Calculated properties

| Crystal | Space group | Case | Theory | Remark | Magnetic moment per atom [Bohr magnetons per atom] |
|---|---|---|---|---|---|
| orthorhombic Co$_2$Pt | No. 63 | - | r²SCAN+rVV10 | - | 1.39 |
| K3NiO2 | P42/mnm | - | MGGAC | - | 0.17 |
| tetragonal Fe$_2$TeSe$_6$ | No. 136 | - | rSCAN | - | 0.70 |
| HfCr2In | P4/mmm | - | SCAN | not the ground state | 1.25 |
| K2PbMnV2O8 | P-3m1 | - | PBEsol+U | - | 0.36 |
| monoclinic TiRuO$_4$ | No. 12 | - | DFT-r2SCAN | - | 0.33 |
| monoclinic LaV$_2$O$_6$ | No. 12 | on the lattice of ScV2O6 | DFT-r2SCAN | - | 0.11 |
| rhombohedral Sc$_3$Ag$_3$CrSe$_8$ | No. 166 | - | DFT-PBEsol | - | 0.18 |
| Hf2FeN | P63/mmc | on the lattice of Hf2GaN | DFT-HSE06 | - | 0.38 |
| H4MnAs3NS6 | R3 | +1.5% biaxial strain in the (0001) plane | DFT-r2SCAN | - | 0.33 |
| MnGeBr4 | C2/m | - | r²SCAN+rVV10 | - | 0.83 |
| orthorhombic Fe$_6$Co$_2$Pt$_3$Ni | No. 38 | +2.25% biaxial strain in the (100) plane, other dimensions held | DFT-PBEsol | - | 1.78 |